DFT results

With PBEsol on r2SCAN geometries, we obtain for C on O's site (0.9 Å outside the electrode's outer plane; nearest its centre are C at 0.0 Å, Al at 1.9 Å and Mo at 2.0 Å) in a stack of Mo(110)/a-Al₂O₃/Mo(110) (+6.2 O/nm²) (remark: atoms' shifts narrowly missed their lab check; one small model of the interface; the stack has a lower, rebuilt form; includes a wider rearrangement of the stack; atoms move off their sites) an initial-state Al 2p binding energy shift due to the defect, for a single atom 1.9 Å from the defect centre of -0.99 eV, a defect-induced Mo 3d XPS binding energy shift in the initial-state approximation for the one atom of the lower-valued of 2 types located 2.0 Å from the center of the defect of -0.27 eV, an initial-state Mo 3d core-level shift (CLS) in binding energy due to the defect for a single atom at 2.0 Å from its centre (higher in value of 2 inequivalent sites there) of -0.20 eV, a defect-induced Mo 3d XPS binding energy shift in the initial-state approximation for the one atom of the lower-valued of 2 types located 2.3 Å from the center of the defect of -0.39 eV, an initial-state Mo 3d core-level shift (CLS) in binding energy due to the defect for a single atom at 2.3 Å from its centre (higher in value of 2 inequivalent sites there) of 0.18 eV and a defect-induced O 1s XPS binding energy shift in the initial-state approximation for the one atom of the lower-valued of 2 types located 3.0 Å from the center of the defect of -0.21 eV.
Calculations on an O vacancy (charge 0; 1.8 Å into the amorphous Al2O3 from the interface at the C face (000-1) of 4H-SiC; nearest its centre are Al at 1.5 Å, Al at 1.8 Å and Al at 1.9 Å) in a stack of Al₂O₃/4H-SiC(0001) with PBEsol on HSE06 geometries (remark: atoms' shifts narrowly missed their lab check; one small model of the interface) yield an initial-state Al 2p binding energy shift due to the defect, for a single atom 3.1 Å from the defect centre of 0.00 eV, an initial-state C 1s binding energy shift due to the defect, for a single atom 3.3 Å from the defect centre of 0.03 eV, an initial-state C 1s binding energy shift due to the defect, for a single atom 3.4 Å from the defect centre of 0.10 eV, a defect-induced O 1s XPS binding energy shift in the initial-state approximation for the one atom of the lower-valued of 2 types located 3.4 Å from the center of the defect of -0.10 eV and an initial-state O 1s core-level shift (CLS) in binding energy due to the defect for a single atom at 3.4 Å from its centre (higher in value of 2 inequivalent sites there) of -0.01 eV.
Calculations on an O vacancy (charge 0; 0.8 Å into the amorphous Al2O3 from the interface; nearest its centre are In at 1.4 Å, Al at 1.9 Å and O at 2.8 Å) in a stack of Al2O3 on cation-terminated In0.5Ga0.5As(001) with PBEsol on HSE06 geometries (remark: atoms' shifts narrowly missed their lab check; one small model of the interface; the alloy is an ordered stand-in; atoms move off their sites) yield an initial-state Al 2p binding energy shift due to the defect, for a single atom 4.0 Å from the defect centre of 0.08 eV, an initial-state O 1s binding energy shift due to the defect, for a single atom 4.0 Å from the defect centre of 0.04 eV and an initial-state Al 2p binding energy shift due to the defect, for a single atom 4.2 Å from the defect centre of 0.12 eV.
Calculations on an O vacancy (charge 0; 3.8 Å into the amorphous Al2O3 from the interface; nearest its centre are Al at 1.3 Å, Al at 1.5 Å and O at 2.4 Å) in a stack of Al₂O₃/Si(001) with PBEsol on HSE06 geometries (remark: atoms' shifts narrowly missed their lab check; one small model of the interface; includes a wider rearrangement of the stack) yield an initial-state Al 2p binding energy shift due to the defect, for a single atom 3.1 Å from the defect centre of -0.37 eV, an initial-state Al 2p binding energy shift due to the defect, for a single atom 3.3 Å from the defect centre of -0.37 eV, an initial-state Al 2p binding energy shift due to the defect, for a single atom 3.4 Å from the defect centre of -0.18 eV, an initial-state Al 2p binding energy shift due to the defect, for a single atom 3.7 Å from the defect centre of 0.07 eV and an initial-state O 1s binding energy shift due to the defect, for a single atom 3.8 Å from the defect centre of -0.05 eV.
Calculations on an O vacancy (charge +1; spin moment 1 μB; 4.4 Å into the amorphous Al2O3 from the interface; nearest its centre are Al at 1.9 Å, Al at 2.0 Å and Al at 2.1 Å) in a stack of amorphous Al₂O₃ on the (-201) surface of β-Ga₂O₃ with PBEsol on HSE06 geometries (remark: atoms' shifts narrowly missed their lab check; one small model of the interface; the glass has partly ordered) yield an initial-state ΔBE(Al 2p) due to the defect (avg. of 2 atoms, 3.6 Å from defect center) of 0.29 eV and an initial-state O 1s binding energy shift due to the defect, for a single atom 3.7 Å from the defect centre of 0.53 eV.
With PBEsol on HSE06 geometries, we obtain for an O vacancy with added F (charge +1; 0.8 Å into the amorphous Al2O3 from the interface at the Ga face (0001) of Al0.25Ga0.75N; nearest its centre are F at 0.0 Å, Al at 1.9 Å and Ga at 2.0 Å) in a stack of Al₂O₃/Al₀.₂₅Ga₀.₇₅N(0001) stack (remark: atoms' shifts narrowly missed their lab check; one small model of the interface; the glass has partly ordered) an initial-state Al 2p binding energy shift due to the defect, for a single atom 1.9 Å from the defect centre of 0.85 eV, an initial-state Ga 2p binding energy shift due to the defect, for a single atom 2.0 Å from the defect centre of 1.01 eV, an initial-state Al 2p binding energy shift due to the defect, for a single atom 2.1 Å from the defect centre of 0.79 eV, an initial-state O 1s binding energy shift due to the defect, for a single atom 2.4 Å from the defect centre of 0.69 eV, an initial-state O 1s binding energy shift due to the defect, for a single atom 2.6 Å from the defect centre of 0.45 eV and an initial-state N 1s binding energy shift due to the defect, for a single atom 2.7 Å from the defect centre of 0.65 eV.
Calculations on an O vacancy with added 2 H (charge +4; 2.4 Å into the amorphous Al2O3 from the interface; nearest its centre are H at 0.7 Å, O at 1.1 Å and Al at 2.0 Å) in a stack of amorphous SiO₂ with an amorphous Al₂O₃ overlayer with PBEsol on HSE06 geometries (remark: atoms' shifts narrowly missed their lab check; one small model of the interface; includes a wider rearrangement of the stack; an unsure alignment; atoms move off their sites; the passivant doesn't stay bonded at the defect) yield an initial-state Al 2p binding energy shift due to the defect, for a single atom 4.9 Å from the defect centre of 1.61 eV and an initial-state O 1s binding energy shift due to the defect, for a single atom 5.1 Å from the defect centre of 1.17 eV.